Computed values

Li2ZrTeO6 [R3] was studied in DFT (r2SCAN), where its lattice parameter a equals 5.163 Å and its c equals 13.89 Å. Measurements on it find a = 5.172, c = 13.847 Å (X-ray diffraction).
A Ti-for-Co substitution (TiCo) in ZnCo2S4 [I4_1/amd] (1 out of 8) was studied in DFT (PBEsol), where its lattice parameter a equals 6.753 Å, its c equals 9.523 Å, its average bond length at the dopant site (6 nearest neighbors) equals 2.407 Å and its volumetric strain based on volume per atom equals 1.709 %.
A Co-for-Ti substitution (CoTi) in O3-NaTiO2 (1 out of 7) was studied in DFT (PBE), where its lattice parameter a equals 3.021 Å, its c equals 16.47 Å, its average bond length at the dopant site (6 nearest neighbors) equals 2.204 Å and its volumetric strain based on volume per atom equals 0.582 %.
Mg2SnGeO6 [R3] was studied in DFT (PBEsol), where its lattice parameter a equals 5.132 Å and its c equals 13.85 Å.
Within DFT (PBEsol), a Pb-for-Sb substitution (PbSb) in Cu2BiSbS4 [Pmn2_1] (1 out of 4) is found to have a lattice parameter a of 3.850 Å, a unit cell dimension b of 6.112 Å, a c of 14.15 Å, an average bond length at the dopant site (3 nearest neighbors) of 2.748 Å and a volumetric strain based on volume per atom of 1.187 %.
Within DFT (PBEsol), CoNiB [Fmmm] is found to have a lattice parameter a of 4.151 Å, a unit cell dimension b of 6.936 Å, a c of 6.988 Å, a mass density of 8.480 g cm⁻³, an average nearest-neighbor distance ⟨dNN⟩ of 2.097 Å and a Ni–neighbour distance averaged over the 15 closest atoms of 2.431 Å.
Within DFT-LDA, a S-for-N substitution (SN) in H4NF [P6_3mc] (1 out of 6) is found to have a lattice parameter a of 4.490 Å, a c of 7.348 Å, an average bond length at the dopant site (4 nearest neighbors) of 1.642 Å and a volumetric strain based on volume per atom of 11.44 %.
Within DFT (r2SCAN), B2 ScAl is found to have a lattice parameter a of 3.372 Å. Experiment gives it a = 3.45 Å (CsCl type, 298 K).
Within rVV10, Sb substituting for Fe in mackinawite (FeS) [P4/nmm] (1 in 16) (remark: doubtful) is found to have a lattice parameter a of 3.665 Å, a c of 5.173 Å, an average bond length at the dopant site (4 nearest neighbors) of 2.598 Å and a volumetric strain based on volume per atom of 5.873 %.
Within DFT (PBEsol), CoNiGeSi [Pmc2_1] is found to have a lattice parameter a of 3.217 Å, a unit cell dimension b of 5.819 Å, a c of 5.233 Å, a mass density of 7.401 g cm⁻³, an average nearest-neighbor distance ⟨dNN⟩ of 2.283 Å and a smallest interatomic separation of 2.270 Å.
Within DFT (r2SCAN), TiMoN2 [P-6m2] is found to have a lattice parameter a of 3.512 Å and a c of 4.267 Å.
Within PBE+D3(BJ), MgNSe3 [R-3] is found to have a lattice parameter a of 5.974 Å and a c of 19.15 Å.
Within DFT (PBE), a Cd-for-Al substitution (CdAl) in InAlAsSb [Pmm2] (12.5% Cd substitution) is found to have a lattice parameter a of 4.364 Å, a unit cell dimension b of 4.407 Å, a c of 6.233 Å, an average bond length at the dopant site (4 nearest neighbors) of 2.745 Å and a volumetric strain based on volume per atom of 1.053 %.
Within PBE+D3(BJ), a Fe-for-Mo substitution (FeMo) in 2H-molybdenum disulfide (1 out of 8) is found to have a lattice parameter a of 3.148 Å, a c of 12.01 Å, an average bond length at the dopant site (6 nearest neighbors) of 2.328 Å and a volumetric strain based on volume per atom of -0.527 %.
A N-for-O substitution (NO) (site 4 of 4) in MgZn3O4 [P3m1] (1 out of 16) was studied in DFT (r2SCAN), where its lattice parameter a equals 3.235 Å, its c equals 10.44 Å, its average bond length at the dopant site (4 nearest neighbors) equals 1.968 Å and its volumetric strain based on volume per atom equals 0.192 %.
Within DFT (PBEsol), Mo2Co2Ni [I4/mmm] is found to have a lattice parameter a of 2.600 Å and a c of 18.24 Å.
A (11-20) thin film of aluminum arsenide (roughly 9 angstroms thick) was studied in DFT (PBEsol), where its lattice parameter a equals 5.955 Å, its unit cell dimension b equals 6.483 Å, its average nearest-neighbor distance ⟨dNN⟩ equals 2.539 Å and its separation of the outermost nuclei along the surface normal equals 8.133 Å.
A (111) thin film of ruthenium (roughly 11 angstroms thick) was studied in DFT (PBEsol), where its lattice parameter a equals 2.665 Å, its average nearest-neighbor distance ⟨dNN⟩ equals 2.600 Å and its separation of the outermost nuclei along the surface normal equals 8.544 Å.
W2Nb2C3 [I4/mmm] was studied in DFT (PBEsol), where its lattice parameter a equals 4.341 Å and its c equals 8.750 Å.
Within DFT (PBE), zinc-blende indium arsenide is found to have a lattice parameter a of 6.189 Å. Experiment gives InAs (F-43m) a = 6.06 Å (unstrained).
HfTiSi2 [P2_1/m] (+3% biaxial strain in the (100) plane, indexed on the ordered cell) was studied in DFT (PBE), where its lattice parameter a equals 5.056 Å, its unit cell dimension b equals 3.830 Å and its c equals 6.963 Å.
A (010) film of Ga2AlNP2 (about 7 Å thick (on the ordered crystal's own axes)) was studied in DFT (PBE), where its lattice parameter a equals 5.128 Å, its unit cell dimension b equals 12.13 Å, its average nearest-neighbor distance ⟨dNN⟩ equals 2.048 Å and its separation of the outermost nuclei along the surface normal equals 6.218 Å.
Within DFT (PBE), Hg2CdTe3 [C2] (under -1.2% of biaxial strain in the (001) plane (on the ordered crystal's own axes)) is found to have a lattice parameter a of 7.840 Å, a unit cell dimension b of 4.808 Å and a c of 10.59 Å.
S substituting for P (next to 4 Ga) in Ga3AlP4 [Amm2] (1 in 16) was studied in DFT (PBE), where its lattice parameter a equals 3.931 Å, its unit cell dimension b equals 7.800 Å, its c equals 10.94 Å, its average bond length at the dopant site (4 nearest neighbors) equals 2.476 Å and its volumetric strain based on volume per atom equals 0.379 %.